We ran PBEsol on NbSi$_{2}$W (#71) and found that its density of electronic states g(E) within roughly 0.2 eV on either side of the Fermi level is 0.554 states/eV per atom, its mean Fermi velocity ⟨v$_{F}$⟩ is 6.829 10⁵ m/s, its modulus of rigidity (Hill average) is 78.38 GPa, its VRH Young's modulus is 208.4 GPa, its ν$_{H}$ is 0.329 and its speed of sound (longitudinal, polycrystalline) is 5.744 km/s.
When AlSn (#156) is calculated with PBEsol, the density of electronic states g(E) within roughly 0.2 eV on either side of the Fermi level is 0.481 states/eV per atom.
When GePdPt$_{3}$Si$_{3}$ (#6) (-0.5% biaxial strain in the (010) plane) is calculated with rev-vdW-DF2, the density of electronic states g(E) within roughly 0.2 eV on either side of the Fermi level is 0.247 states/eV per atom, the energy difference ΔE with respect to the unstrained lattice is 0.472 meV/atom and the average in-plane stress (tensile positive) is -1.015 GPa.
When PbSb (I-4m2) is calculated with rSCAN (remark: doubtful), the density of electronic states g(E) within roughly 0.2 eV on either side of the Fermi level is 0.426 states/eV per atom and the mean Fermi velocity ⟨v$_{F}$⟩ is 10.36 10⁵ m/s.
We ran r²SCAN on CHfNTi (#156) and found that its density of electronic states g(E) within roughly 0.2 eV on either side of the Fermi level is 0.345 states/eV per atom and its mean Fermi velocity ⟨v$_{F}$⟩ is 4.512 10⁵ m/s.
We ran PW91 on In$_{2}$Ni$_{3}$ (#166) and found that its density of electronic states g(E) within roughly 0.2 eV on either side of the Fermi level is 0.504 states/eV per atom.
When B2 AuZn (Pm-3m) is calculated with SCAN, the density of electronic states g(E) within roughly 0.2 eV on either side of the Fermi level is 0.221 states/eV per atom and the mean Fermi velocity ⟨v$_{F}$⟩ is 15.40 10⁵ m/s.
We ran rev-vdW-DF2 on C$_{5}$Nb$_{2}$V$_{2}$W (#166) and found that its density of electronic states g(E) within roughly 0.2 eV on either side of the Fermi level is 0.525 states/eV per atom.
We ran PBEsol on AgAlCu$_{2}$ (#216) (at 6 GPa) and found that its density of electronic states g(E) within roughly 0.2 eV on either side of the Fermi level is 0.256 states/eV per atom and its mean Fermi velocity ⟨v$_{F}$⟩ is 12.61 10⁵ m/s.
When AsLiRh$_{2}$ (#225) (at 3 GPa) is calculated with r²SCAN, the density of electronic states g(E) within roughly 0.2 eV on either side of the Fermi level is 0.525 states/eV per atom and the mean Fermi velocity ⟨v$_{F}$⟩ is 3.021 10⁵ m/s.
When PbPt$_{6}$Si$_{2}$ (#189) is calculated with r²SCAN, the density of electronic states g(E) within roughly 0.2 eV on either side of the Fermi level is 0.204 states/eV per atom.
We ran PBEsol on PbCdTe2 (P4/mmm) (at 1.5 GPa) and found that its density of electronic states g(E) within roughly 0.2 eV on either side of the Fermi level is 0.223 states/eV per atom and its mean Fermi velocity ⟨v$_{F}$⟩ is 6.126 10⁵ m/s.